{"formula": "C₅H₅NO₃", "sg": "Pnma", "case": "under 4 GPa", "xc": "HSE06+D3(BJ)", "computed bandgap [eV]": 4.7}